Calculations on Fm-3m TiN(100) on Cmc21 BaZnF4(110), fit 2 with r2SCAN+rVV10 yield a shortest distance across of 1.97 Å and an interface dipole of -0.245 eV. With r2SCAN+rVV10 with HSE06 band edges, we obtain for cubic NaF (100) deposited on cubic LiF (100) a valence offset (film less substrate) of 0.632 eV and a conduction offset (film less substrate) of -2.38 eV. With DFT-r2SCAN, we obtain for triclinic Bi1 Ga1 Ge7 O18 [#2] a formation energy of -1.7 eV per atom. With r2SCAN+rVV10, we obtain for tetragonal HgTh6Te5 (mercury thorium telluride) [#123] a density of 10.92 g/cm³, an energy above competing phases of 20 meV/atom, a cohesive energy of 5.38 eV/atom and a states at Fermi level of 0.51 per eV per atom. Calculations on cubic LiCl (100) deposited on trigonal HfS2 (0001) with r2SCAN+rVV10 with HSE06 band edges yield a valence offset (film less substrate) of -1.10 eV and a conduction offset (film less substrate) of 4.94 eV. With r2SCAN+rVV10, we obtain for a cubic LiBr (100)/cubic Si (100) junction a work of separation of 0.406 J/m², a shortest distance across of 2.90 Å and an interface dipole of -0.170 eV. With r2SCAN+rVV10, we obtain for an orthorhombic SrZrO3 (010)/cubic Ge (100) junction a work of separation of 1.17 J/m², a shortest distance across of 1.86 Å and an interface dipole of -1.05 eV. Calculations on a cubic GaAs (111)B/rhombohedral Th3N4 (0001) junction with r2SCAN+rVV10 yield a work of separation of 1.19 J/m², a shortest distance across of 1.85 Å and an interface dipole of 0.696 eV.